Simulation summary

KGdTe2 (R-3m), +1.6% uniaxial strain along [0001], other dimensions held
functional: PET-OMat-S (machine-learned potential)
remark: without LO-TO splitting
highest-frequency Γ mode without LO–TO splitting: 143 1/cm

ZnCrF6 (R-3), +2.4% uniaxial strain along [0001]
functional: DFT-PBEsol
remark: without LO-TO splitting
highest-frequency Γ mode without LO–TO splitting: 622 1/cm